formula & case & theory & remark & calculated mean energy of the Ti d level in the gap (above the valence band edge) [eV] & calculated bottom of the Ti d level in the gap (above the valence band edge) [eV] & calculated top of the Ti d level in the gap (above the valence band edge) [eV] & filling of the Ti d level in the gap [%] & share on Ti of the Ti d level in the gap [%] \\
\hline
Ti-doped rutile GeO$_2$ (P42/mnm) with 4.17% of the Ge sites substituted (1.5×10²¹ cm⁻³) & regularly spaced neutral dopants, constrained to the pristine r2SCAN cell, no SO coupling & TASK on r2SCAN geometries & not checked against measurements & 3.14 & 3.12 & 3.14 & 0.0 & 87 \\